First-principles data

MgGeO2 in Cm | rev-vdW-DF2 | mean electron mass: 0.84 m_e